{"compound": "Co-Zn-Ga compound Co3ZnGa3", "space_group": "#62", "method": "r²SCAN", "energy of formation [eV per atom]": -0.16}